First-principles data

Task: estimate the LDA result for ordered Si0.75Ge0.25S (space group #5) (remark: doubtful: it includes the strain energy of another functional's geometry).
Answer: mixing energy relative to SiS and GeS in the Imma structure 1.471 meV per atom